Simulation summary

With r2SCAN+D3(BJ), we obtain for the MoRh4Pt4(110) surface (I4/mmm, No. 139) (11.5 Å thick layer) a density of states within about 0.2 eV of the Fermi level of 0.987 states/eV per atom.
With DFT-HSE06, we obtain for the (100) surface of Ta3Ge2 (P4/mbm) (13.6 Å film) a density of states within about 0.2 eV of the Fermi level of 0.325 states/eV per atom.